Computed values

TaCl5 adsorbed on bare monoclinic ZrO2(-111), coverage 0.75 per nm², intact; r2SCAN+rVV10; shortest bond from adsorbate Cl to surface Zr: 2.72 Å; shortest bond from adsorbate Ta to surface O: 1.88 Å; largest Ta-Cl bond length change upon adsorption: 0.210 Å